Computed values

## (100) Pd$_{5}$Cu$_{2}$ surface in C2/m, 10.9 Å thick layer
DFT (PBE) results
density of states N(E) averaged over approximately E$_{F}$ ± 0.2 eV: 1.340 states/eV per atom